Q: What does GGA-PBEsol give for the (100) facet of WFeIr₂ [I4/mmm] (7.7 Å film)?
A: The average nearest-neighbor distance is 2.561 angstrom, the slab thickness between the outermost nuclei is 5.615 angstrom and the minimum interatomic distance is 2.532 angstrom.

Q: What does MACE-MPA-0 (machine-learned potential) give for a Mn-for-Fe substitution (MnFe) (10-fold site) in Fe₆B₂Si [Immm] (1 in 24)?
A: The substitution energy E_sub is -0.1 eV.

Q: What does TM give for TlBr [Cmcm] (remark: doubtful: it includes the strain energy of another functional's geometry)?
A: The formation energy is -1.0 eV/atom.
Experiment gives TlBr (Pm-3m) a formation enthalpy of -173 kJ/mol (298 K).

Q: What does GGA-PBEsol give for the (101̄0) facet of Cu₅Si [P6̄2m] (7.6 Å film)?
A: The surface energy is 1.7 J/m².

Q: What does HSE give for the (100) facet of Rb₂AsOF₅ [I4mm] (5.9 Å film)?
A: The theoretical energy band gap is 5.6 eV.

Task: estimate the GGA-PBEsol result for a Ge-for-Tl substitution (GeTl) in TlGaF₆ [R3̄] (1 in 4).
Answer: substitution energy E_sub -1.9 eV

Q: What does r2SCAN+D3(BJ) give for the (110) facet of Hf₅In₃ [P4/mmm] (8.7 Å film)?
A: The work function φ is 4.0 eV.

Task: estimate the HSE result for AuCu₂ [I4/mmm].
Answer: electronic DOS in a window of about ±0.2 eV centered on the Fermi energy 0.231 states/eV per atom and average electron speed at the Fermi level 12.80 10⁵ m/s

Task: estimate the HSE result for NiAs-type NbS [P6₃/mmc].
Answer: theoretical energy band gap 0.0 eV

Q: What does r²SCAN give for a neutral Ca vacancy in CaMg2LaAg4 [R-3m] (32-atom cell)?
A: The mean outward relaxation of the nearest neighbours around the defect is -0.610 angstrom and the maximum displacement of a host atom from its unrelaxed position is 1.170 angstrom.

Q: What does r2SCAN+D3(BJ)-ATM give for the (010) surface of SrBiO2Br [P21/m] (6.4 Å film) (remark: doubtful: the cell's symmetry or starting geometry may have kept it from a lower structure)?
A: The surface energy is 0.6 J/m².

Task: estimate the r2SCAN+rVV10 result for a neutral vacant Ge site (VGe) in La₃Pt₃Ge [P1̄] (28-atom cell).
Answer: electronic DOS in a window of about ±0.4 eV centered on the Fermi energy 0.685 states/eV per atom

Q: What does HSE give for a neutral Cu-on-As antisite in CuAsO4 [C2/c] (36-atom cell, from the pure elements)?
A: The formation energy E_f is 7.3 eV.

Q: What does r²SCAN give for Cl substituting for Se (site 1 of 6) in Cs2ZnP2Se6 [P-1] (1 in 24) (remark: doubtful: it includes the strain energy of another functional's geometry)?
A: The substitution energy E_sub is -0.3 eV.

Task: estimate the GGA-PBEsol result for Sr₃Ag₃Zn₇Ga [P1] (far pair).
Answer: electronic DOS in a window of about ±0.4 eV centered on the Fermi energy 0.438 states/eV per atom

Q: What does r²SCAN give for a neutral vacant Nb site (VNb) (next to 8 Nb) in Nb₃Mo [Fm3̄m] (32-atom cell, Mo-rich)?
A: The formation energy E_f is 2.3 eV.